{"formula": "vanadium metal (V)", "sg": "Im3̄m, #229", "case": "diffusion of interstitial H, at the highest saddle for diffusion in three dimensions, H next to 5 V", "xc": "r²SCAN", "remark": "run without spin, though r2SCAN would give the crystal moments", "d_min(H-V) [Å]": 1.72, "distance between the H atom and the closest V site of the perfect lattice [Å]": 1.54, "jump length of H [Å]": 1.06}